{"compound": "Rh(111) clean surface", "system": "reaction SiCl4 → SiCl3* + Cl* (dissociative adsorption), in-plane supercell area 0.99 nm²", "method": "transition-state theory on rev-vdW-DF2//r2SCAN+rVV10", "remark": "r2SCAN+rVV10 missed its lab check on barriers; its electronic state is in doubt; r2SCAN+rVV10's magnetism here may be an artefact", "log10 of the reaction rate per free site in s⁻¹ from the gas at 1 Torr and 100 °C": 3.8, "log10 of the reaction rate per free site in s⁻¹ from the gas at 1 Torr and 200 °C": 3.4, "log10 of the reaction rate per free site in s⁻¹ from the gas at 1 Torr and 300 °C": 3.2, "log10 of the reaction rate per free site in s⁻¹ from the gas at 1 Torr and 400 °C": 3.0, "log10 of the surface reaction rate constant in s⁻¹, starting from the adsorbed state, at 100 °C": 8.3, "log10 of the surface reaction rate constant in s⁻¹, starting from the adsorbed state, at 200 °C": 9.2}
{"compound": "Zr_Ni in the outermost plane of δ-Ni2Si(100) (Ni termination)", "system": "cell edges b₀ < a₀ < c₀", "method": "rev-vdW-DF2", "height of the zirconium atom over the uppermost atoms of the pristine surface [Å]": 0.48, "off-site relaxation distance of zirconium [Å]": 0.51, "distance between Zr and the closest Si atom [Å]": 2.63, "distance between Zr and the closest Ni atom [Å]": 2.64, "AIM atomic charge q_Zr [e]": 1.27, "maximum host-atom displacement [Å]": 0.48}
{"compound": "aqueous-phase reaction in which peroxyacetic acid oxidizes the Ge-Ge bond of the germanium model cluster GeH2(GeH3)-GeH3", "system": "one-step oxidation pathway at c_etchant = 1 M, model with 3 additional explicit H₂O", "method": "ωB97M-V/SMD//B3LYP-D4", "remark": "this method missed its lab check; probably too high, as this functional overestimates saddles with a long O-O bond; ωB97M-V's barriers for Ge and SiGe are far above those from measured etch rates", "common logarithm of the transition-state theory (TST) rate per bond per second in 1 molar etchant at 25 °C": -12.9, "log10 k_Eyring (second order, per bond, k in L mol⁻¹ s⁻¹, dilute limit, 25 °C)": -12.9}
{"compound": "bixbyite indium sesquioxide", "space_group": "No. 206", "system": "carbon-gallium pair (C_O–Ga_In), most stable geometry for each charge state", "method": "DD-r2SCAN", "remark": "not checked against measurements", "ΔV_rel (q = +2, E_F = E_V) [Å³]": 9.5, "Ω_rel for q = +2 with E_F at the conduction-band minimum [Å³]": 20.9, "minimum dE_f/dε over defect orientations for biaxial tensile strain in the (001) plane, q = +2, E_F at the VBM [meV/%]": -200, "(dE_f/dε_∥)_max over orientations, (001) biaxial strain, tension positive, q = +2, E_F = E_VBM [meV/%]": 69, "dE_f/dε for uniaxial stress ∥ [110] (ε > 0 in tension, q = +2, E_F = E_VBM, min. over orientations) [meV/%]": -98, "strain coefficient of the formation energy (tension positive) for uniaxial loading along [110] with free lateral relaxation, most positive over orientations, charge +2, Fermi level at E_V [meV/%]": 64}